DFT results

Crystal & Symmetry & Theory & Calculated onset above band gap [eV] & Onset of direct absorption at 10 per μm [eV] & Direct absorption at 589 nm [per μm] & Efficiency of an ideal solar cell 0.5 μm thick by direct absorption [%] \\
\hline
thallium yttrium neptunium selenide (Tl$_{2}$YNpSe$_{4}$) & P2/m, no. 10 & r2SCAN+rVV10 shifted to the HSE06 gap & 0.01 & 2.50 & 2.5 & 24.3 \\